DFT results

In6Al2Sb3As5 (R3m) by AM05 (remark: doubtful: it includes the strain energy of another functional's geometry) -> E_f -0.17 eV/atom
Ag2SnWO6 (R3) by GGA-PBEsol -> E_f -1.32 eV/atom
ZrTiNi2Au2Al2 (P3m1) by r2SCAN meta-GGA -> E_f -0.59 eV/atom
Ta2W5 (C2/m) by mBEEF -> E_f -0.10 eV/atom
DyAgSe2 (R-3m) by GGA-PBEsol -> E_f -1.14 eV/atom
RhCu7 (P-6m2) by PET-OMat-S (machine-learned potential) -> E_f 0.23 eV/atom
BaReF6 (R-3) by GGA-PBEsol -> E_f -2.74 eV/atom
Na2MgGeS4 (I-42m) by r2SCAN meta-GGA -> E_f -1.16 eV/atom
ZnHgAs2P2 (C2), C2 order with 83% unlike pairs by WC (remark: doubtful: it includes the strain energy of another functional's geometry) -> E_f -0.05 eV/atom
TiMo2Si2C5 (P3m1) by HSE06 hybrid DFT (remark: doubtful: it includes the strain energy of another functional's geometry) -> E_f 0.13 eV/atom
Ca2LaTaO6 (R-3) by r2SCAN meta-GGA -> E_f -3.40 eV/atom
Pt2Cu2Mn (R-3m) by WC (remark: not the ground state; doubtful: it includes the strain energy of another functional's geometry) -> E_f 0.07 eV/atom
Pt3Zn4 (R-3m) by OFR2 -> E_f -0.46 eV/atom
VSn2Pt2S10 (P-3m1) by r2SCAN+rVV10 (remark: doubtful: it includes the strain energy of another functional's geometry) -> E_f -0.62 eV/atom
Cu3BiS4 (I-42m) by r2SCAN meta-GGA -> E_f -0.30 eV/atom
ordered Cs0.75Rb0.25O2 (C2) by OFR2 (remark: doubtful: it includes the strain energy of another functional's geometry) -> E_f -0.86 eV/atom
CaSn2S3 (I4/mmm) by DFT-LDA -> E_f -1.12 eV/atom
HfZrW2Se2Te6 (Pm) by rev-vdW-DF2 -> E_f -0.43 eV/atom
HfCr3Al2C2 (P3m1) by GGA-PBEsol -> E_f -0.28 eV/atom
Sb3InTe6 (R-3m), R-3m order with 17% unlike pairs by N12 (remark: doubtful: it includes the strain energy of another functional's geometry) -> E_f -0.13 eV/atom
Cd2LaNi (Cmcm) by HSE06 hybrid DFT (remark: doubtful: it includes the strain energy of another functional's geometry) -> E_f -0.39 eV/atom
ZnCuSn2O6 (R3) by r2SCAN meta-GGA -> E_f -1.51 eV/atom
HfPt2Se5Te (Cm) by PET-MAD-S 1.6 (machine-learned potential) (remark: doubtful: it includes the strain energy of another functional's geometry) -> E_f -0.71 eV/atom
Ca2ScAsO6 (Fm-3m) by SevenNet-0 (machine-learned potential) -> E_f -2.60 eV/atom
Ag2O (Pnma) by LAK (remark: doubtful: it includes the strain energy of another functional's geometry) -> E_f -0.18 eV/atom; vs experimental value: Ag2O (Pn-3m): formation enthalpy -30.56 kJ/mol (298 K)
NbIrGe (P-42m) by HSE06 hybrid DFT -> E_f -0.54 eV/atom
MoSn2O6 (P42/mnm) by DFT-LDA (remark: doubtful: it includes the strain energy of another functional's geometry) -> E_f -2.01 eV/atom
Bi3O4Cl (P4/mmm) by r2SCAN meta-GGA -> E_f -1.37 eV/atom
Y2Au6Al (C2/m) by r2SCAN meta-GGA -> E_f -0.72 eV/atom
Zr2PtS2Se4 (P3m1) by vdW-DF2 (remark: doubtful: it includes the strain energy of another functional's geometry) -> E_f -1.12 eV/atom
Pu2Pt2Ga (P4/mbm) by GGA-PBEsol (remark: not the ground state) -> E_f -0.80 eV/atom
TiNbBi (P4/nmm) by PET-OMat-S (machine-learned potential) -> E_f 0.02 eV/atom